Calculated properties

Task: estimate the PBEsol result for Ag2Cr3Se4S2Te (space group P3).
Answer: crystal density 6.688 g/cc, average nearest-neighbor distance ⟨d_NN⟩ 2.395 Å, unit-cell edge length a 5.541 Å, unit-cell parameter c 8.210 Å, average distance between S and its 3 nearest neighbours 2.270 Å and average distance between Se and its 3 nearest neighbours 2.406 Å

Task: estimate the PBE result for CuAu-ordered AlGaAs2 (space group P-4m2).
Answer: crystal density 4.304 g/cc, average nearest-neighbor distance ⟨d_NN⟩ 2.486 Å, average distance between Ga and its 4 nearest neighbours 2.498 Å and average distance between Al and its 4 nearest neighbours 2.482 Å

Task: estimate the PBE+D3(BJ) result for BiSbI6 (space group R3).
Answer: crystal density 5.495 g/cc, average nearest-neighbor distance ⟨d_NN⟩ 3.041 Å, unit-cell edge length a 7.458 Å, unit-cell parameter c 20.56 Å, average distance between Bi and its 6 nearest neighbours 3.093 Å and average distance between Sb and its 6 nearest neighbours 3.036 Å

Task: estimate the PBE result for Cs4CaPbSn2Br12 (space group I4/mmm).
Answer: crystal density 4.001 g/cc, average nearest-neighbor distance ⟨d_NN⟩ 3.170 Å, unit-cell edge length a 8.336 Å, unit-cell parameter c 23.59 Å, average distance between Pb and its 6 nearest neighbours 3.005 Å and average distance between Ca and its 6 nearest neighbours 2.889 Å